Calculated properties

crystal  symmetry  functional  remark  result
Cs₂PdCl₄F  No. 139  GGA-PBEsol  -  strongest Raman line above 50 cm⁻¹ 418 cm⁻¹; scattering efficiency of the strongest Raman line above 50 cm⁻¹ 100249 10⁻⁹ per cm and steradian; scattering efficiency of all the Raman lines above 50 cm⁻¹, longitudinal ones aside 103190 10⁻⁹ per cm and steradian; share of the strongest Raman line in the area of all above 50 cm⁻¹, longitudinal ones aside 97 %; highest vibration at Γ, without the longitudinal shift 520 cm⁻¹
ScRh₄Be₆  No. 187  a learned potential, which relaxed it where DFT didn't  -  volume, as a learned potential alone relaxes it 11.69 Å³ per atom; formation energy, as a learned potential alone relaxes it -0.352 eV per atom; energy above rivals, as a learned potential alone relaxes it 316 meV per atom
Bi₂O₂(BO₃)  No. 36  r2SCAN, for the best-conducting or the mean polarisation  above a zero of ε1 at 1.16 eV that is too damped to count  energy of the lowest plasmon for the best-conducting or the mean polarisation 10.89 eV
K2NiF4-type Ca₂GeO₄  No. 139  HSE  -  net magnetic moment 0.00 μB/atom
Li₂PdAu  No. 139  r²SCAN  -  energy above competing phases -13 meV/atom; cohesive energy 3.17 eV/atom
CaIn₇Sn  No. 42  GGA-PBEsol  -  formation energy -0.15 eV/atom
RaHgTeS  No. 186  HSE  -  calculated band gap 1.01 eV
P₂Se₂S  No. 5  r2SCAN+rVV10  -  lowest optical vibration at Γ 44 cm⁻¹; highest vibration at Γ, with the longitudinal shift 485 cm⁻¹